With DFT-r2SCAN, we obtain for the (1 0 0) face of Y8Pt8O27 (space group Pmm2, #25) a surface energy of 1.98 J/m². With DFT-r2SCAN, we obtain for the (01-15) face of Ca3Sc4O8 (space group R-3m, #166) a surface energy of 1.02 J/m². With DFT-r2SCAN, we obtain for the (1 1 1) face of B2 MgAg (space group Pm-3m, #221) a surface energy of 1.08 J/m². Calculations on the (01-12) face of ScCr(BO3)2 (space group R-3, #148) with r2SCAN+U yield a surface energy of 1.29 J/m². Calculations on the (3 3 1) face of V2W (space group Fd-3m, #227) with DFT-r2SCAN yield a surface energy of 3.49 J/m². With DFT-r2SCAN, we obtain for the (1 1 2) face of RbTaN2 (space group I-42d, #122) (remark: may be polar) a surface energy of 1.72 J/m². Calculations on the (2 1 0) face of PtInTaO6 (space group P4_2nm, #102) with DFT-r2SCAN (remark: may be polar) yield a surface energy of 1.58 J/m². With DFT-PBEsol, we obtain for the (3 1 2) face of Nb6AlSb (space group Pm-3, #200) a surface energy of 2.22 J/m². With DFT-r2SCAN, we obtain for the (1 1 0) face of Sm2SbSi6N11 (space group P4bm, #100) a surface energy of 1.62 J/m². With DFT-r2SCAN, we obtain for the (0 0 1) face of Na8InGa17(N3)8N18 (space group Pm, #6) a surface energy of 0.19 J/m². With DFT-r2SCAN, we obtain for the (01-12) surface of Ca2Mg2AlON3 (space group P3m1) (remark: may be polar) a surface energy of 1.17 J/m². With DFT-r2SCAN, we obtain for the (1 0 -2) face of Li2Cu5S5 (space group C2, #5) a surface energy of 0.47 J/m². Calculations on the (1 1 4) face of HfZrAl5Si (space group Pmma, #51) with DFT-r2SCAN yield a surface energy of 1.39 J/m². Calculations on the (1 1 -1) face of BiGeO4 (space group P2/c, #13) with r2SCAN+rVV10 yield a surface energy of 0.76 J/m². Calculations on the (0 0 1) face of Cu2SiTe3 (space group P4_2/mnm, #136) with DFT-r2SCAN yield a surface energy of 0.21 J/m². Calculations on the (2 1 0) face of SiPF7 (space group P2_13, #198) with DFT-r2SCAN yield a surface energy of 0.04 J/m². With DFT (LDA), we obtain for the (10-12) surface of BaPdCu (space group P-6m2) a surface energy of 0.91 J/m². Calculations on the (0001) face of CuScTe2 (space group P3m1, #156) with DFT-r2SCAN (remark: may be polar) yield a surface energy of 0.19 J/m². Calculations on the (1 0 -1) face of La4Ir2Sn3Ge2 (space group C2/m, #12) with DFT-r2SCAN yield a surface energy of 0.82 J/m². With DFT-PBEsol, we obtain for the (1 1 0) face of W2ReTc (space group Fm-3m, #225) a surface energy of 3.15 J/m². Calculations on the (3 2 1) face of Cu6Sn4Si6P12S (space group I-43m, #217) with DFT-r2SCAN (remark: may be polar) yield a surface energy of 0.89 J/m². With DFT-r2SCAN, we obtain for the (3 1 1) face of Hf3TaNi2 (space group Fd-3m, #227) (spin-restricted) a surface energy of 2.34 J/m². With DFT-PBEsol, we obtain for the (2 1 1) face of InGa (space group P4/mmm, #123) a surface energy of 0.50 J/m². Calculations on the (1 0 5) face of TaW2Si6 (space group I4/mmm, #139) with DFT-r2SCAN yield a surface energy of 2.34 J/m². With DFT-r2SCAN, we obtain for the (2 1 0) face of Y3GaN (space group Pm-3m, #221) a surface energy of 1.46 J/m². Calculations on the (10-11) face of NaAu2Tl (space group P6_3/mmc, #194) with DFT-r2SCAN yield a surface energy of 0.46 J/m². Calculations on the (0 0 1) face of Nb3O7F (space group Cm, #8) with DFT-r2SCAN (remark: may be polar) yield a surface energy of 0.85 J/m². With DFT-r2SCAN, we obtain for the (2 0 1) face of Mo6IrGe (space group Pm-3, #200) a surface energy of 2.79 J/m². Calculations on the (1 0 0) face of BePO2N (space group Cc, #9) with DFT-r2SCAN yield a surface energy of 1.09 J/m². Calculations on the (10-17) face of NaGaSnP2 (space group P6_3mc, #186) with DFT-r2SCAN (remark: may be polar) yield a surface energy of 0.75 J/m². With r2SCAN+rVV10, we obtain for the (10-11) face of SnSiF6 (space group R-3m, #166) (remark: perhaps lowered by a distortion) a surface energy of 0.39 J/m². With DFT-r2SCAN, we obtain for the (1 0 3) face of HgCdZn2S4 (space group I-42m, #121) a surface energy of 0.59 J/m².